Al2InScN4 (P-4m2, No. 115) / DFT (r2SCAN) / ΔH_f -1.2 eV atom⁻¹
Ag5Pt (P-6m2, No. 187) / EAM (force field) / incompressibility 122 GPa